the reaction Ru(C2H5)Cl(CO)3* → Ru(C2H4)Cl(CO)3* + H* on Al/Ru-terminated RuAl(110) | rev-vdW-DF2 | r(C···H) of the scissile bond in the transition structure: 1.66 Å | rigid-slab imaginary frequency at the first-order saddle point, given as a positive number: 933 cm⁻¹ | net charge on the adsorbate at the saddle point (Bader partitioning): -2.56 e | ZPVE correction to the forward barrier height: -0.16 eV
the reaction CH2C(O)CHCO* + O* → CHC(O)CHCO* + OH* on Rh(100) | rev-vdW-DF2 | r(C···H) of the scissile bond in the transition structure: 1.55 Å | length of the forming H-O bond in the transition state: 1.13 Å | rigid-slab imaginary frequency at the first-order saddle point, given as a positive number: 949 cm⁻¹ | net charge on the adsorbate at the saddle point (Bader partitioning): -1.57 e | ZPVE correction to the forward barrier height: -0.14 eV
CH3OH* → CH2OH* + H* on Ru(10-15) at a DMPD precoverage of 1.2 nm⁻², 1.69 nm² cell, dmpd: 2,4-dimethylpentadienyl | rev-vdW-DF2 | r(C···H) of the scissile bond in the transition structure: 1.44 Å | rigid-slab imaginary frequency at the first-order saddle point, given as a positive number: 847 cm⁻¹ | net charge on the adsorbate at the saddle point (Bader partitioning): -0.14 e | ZPVE correction to the forward barrier height: -0.17 eV
N(CH3)2* → CH3NCH2* + H* on N-precovered, Si-terminated Mo3Si(110) (14.8 N/nm²), 1.35 nm² cell | rev-vdW-DF2 (remark: the layer has a lower arrangement that the search missed; the surface itself rearranges; counts from the reactant's rearranged layer; may include a further rebuilding of the surface) | r(C···H) of the scissile bond in the transition structure: 2.03 Å | rigid-slab imaginary frequency at the first-order saddle point, given as a positive number: 168 cm⁻¹ | net charge on the adsorbate at the saddle point (Bader partitioning): -0.44 e | ZPVE correction to the forward barrier height: -0.14 eV
reaction Sc(Me-amd)Cp2* → Sc(cyclo[CCHCHCHCH])(Me-amd)(Cp)* + H* on Al/Sc-terminated Al3Sc(111) precovered with 2.5 CH3CH(CH2)CH3 per nm², 2.03 nm² cell, Me-amd: N,N'-dimethylacetamidinate | rev-vdW-DF2 | r(C···H) of the scissile bond in the transition structure: 1.67 Å | rigid-slab imaginary frequency at the first-order saddle point, given as a positive number: 639 cm⁻¹ | net charge on the adsorbate at the saddle point (Bader partitioning): -1.09 e | ZPVE correction to the forward barrier height: -0.24 eV
reaction Ni(EtCp)2* → Ni(cyclo[C(CHCH3)CHCHCHCH])(EtCp)* + H* on Al/Ni-terminated NiAl(110) precovered with 7.3 CH3 per nm², 1.64 nm² cell | rev-vdW-DF2 | r(C···H) of the scissile bond in the transition structure: 1.72 Å | rigid-slab imaginary frequency at the first-order saddle point, given as a positive number: 552 cm⁻¹ | net charge on the adsorbate at the saddle point (Bader partitioning): 0.07 e | ZPVE correction to the forward barrier height: -0.19 eV
the reaction (Cp)* + O* → cyclo[CCHCHCHCH]* + OH* on Cu(111) | rev-vdW-DF2 | r(C···H) of the scissile bond in the transition structure: 1.48 Å | length of the forming H-O bond in the transition state: 1.20 Å | rigid-slab imaginary frequency at the first-order saddle point, given as a positive number: 1314 cm⁻¹ | net charge on the adsorbate at the saddle point (Bader partitioning): -1.20 e | ZPVE correction to the forward barrier height: -0.16 eV
reaction Ir(CH2CHCHCH2)(Cp)* → Ir(CH2CHCCH2)(Cp)* + H* on Ir(111) precovered with 1.9 (Cp) per nm², 1.61 nm² cell | rev-vdW-DF2 (remark: the layer has a lower arrangement that the search missed) | r(C···H) of the scissile bond in the transition structure: 1.40 Å | rigid-slab imaginary frequency at the first-order saddle point, given as a positive number: 222 cm⁻¹ | net charge on the adsorbate at the saddle point (Bader partitioning): 0.00 e | ZPVE correction to the forward barrier height: -0.17 eV
dissociation of adsorbed CH3N(CH3)CH2CH2NCH3 into CH3N(CH3)CH2CH2NCH2* and H* on Al-terminated Ni2Al3(10-11) | rev-vdW-DF2 (remark: the barrier may be too low, as DFT didn't follow the whole path) | r(C···H) of the scissile bond in the transition structure: 2.16 Å | rigid-slab imaginary frequency at the first-order saddle point, given as a positive number: 35 cm⁻¹ | net charge on the adsorbate at the saddle point (Bader partitioning): -1.12 e | ZPVE correction to the forward barrier height: -0.16 eV
CCHCHO* + O* → CCHCO* + OH* step on the (111) surface of Pt | rev-vdW-DF2 | r(C···H) of the scissile bond in the transition structure: 1.28 Å | length of the forming H-O bond in the transition state: 1.51 Å | rigid-slab imaginary frequency at the first-order saddle point, given as a positive number: 750 cm⁻¹ | net charge on the adsorbate at the saddle point (Bader partitioning): -0.78 e | ZPVE correction to the forward barrier height: -0.17 eV
reaction Mo(CH2CHCH2)Cp(CO)2* → Mo(CH2CHCH)Cp(CO)2* + H* on Mo(110) precovered with 4.6 O per nm², 1.75 nm² cell | rev-vdW-DF2 | r(C···H) of the scissile bond in the transition structure: 1.69 Å | rigid-slab imaginary frequency at the first-order saddle point, given as a positive number: 876 cm⁻¹ | net charge on the adsorbate at the saddle point (Bader partitioning): -2.88 e | ZPVE correction to the forward barrier height: -0.15 eV
CH3* → CH2* + H* on C-precovered, Al-terminated Al3Ti(110) (12.1 C/nm²), 1.4 nm² cell | rev-vdW-DF2 (remark: the layer has a lower arrangement that the search missed; the surface itself rearranges; counts from the reactant's rearranged layer; the search may have missed a lower arrangement of the layer; may include a further rebuilding of the surface) | r(C···H) of the scissile bond in the transition structure: 1.68 Å | rigid-slab imaginary frequency at the first-order saddle point, given as a positive number: 1221 cm⁻¹ | ZPVE correction to the forward barrier height: -0.12 eV
the reaction Cu(dmap)* → Cu(CH3N(CH2)CH2CH(CH3)O)* + H* on Al/Cu-terminated θ-CuAl2(101), dmap: 1-dimethylamino-2-propoxide | rev-vdW-DF2 | r(C···H) of the scissile bond in the transition structure: 2.04 Å | rigid-slab imaginary frequency at the first-order saddle point, given as a positive number: 127 cm⁻¹ | net charge on the adsorbate at the saddle point (Bader partitioning): -1.53 e | ZPVE correction to the forward barrier height: -0.20 eV
CH2CC* → CHCC* + H* on η2-CuAl(001) (Al/Cu-terminated, axis convention b < c < a) | rev-vdW-DF2 | r(C···H) of the scissile bond in the transition structure: 1.72 Å | rigid-slab imaginary frequency at the first-order saddle point, given as a positive number: 596 cm⁻¹ | net charge on the adsorbate at the saddle point (Bader partitioning): -2.06 e | ZPVE correction to the forward barrier height: -0.18 eV
CH3CH(CH3)NCCH3* dissociation to CH3CH(CH3)NCCH2* and H* on NiSi(010) with mixed Ni/Si termination (indexed with b < a < c) | rev-vdW-DF2 | r(C···H) of the scissile bond in the transition structure: 1.69 Å | rigid-slab imaginary frequency at the first-order saddle point, given as a positive number: 883 cm⁻¹ | net charge on the adsorbate at the saddle point (Bader partitioning): -1.41 e | ZPVE correction to the forward barrier height: -0.16 eV
transfer of one hydrogen atom from C2H2* to the surface, leaving CHC*, on Al/Ir-terminated IrAl(110) at an initial coverage of 15.6 Al* per nm², 1.02 nm² cell | rev-vdW-DF2 | r(C···H) of the scissile bond in the transition structure: 1.70 Å | rigid-slab imaginary frequency at the first-order saddle point, given as a positive number: 844 cm⁻¹ | ZPVE correction to the forward barrier height: -0.17 eV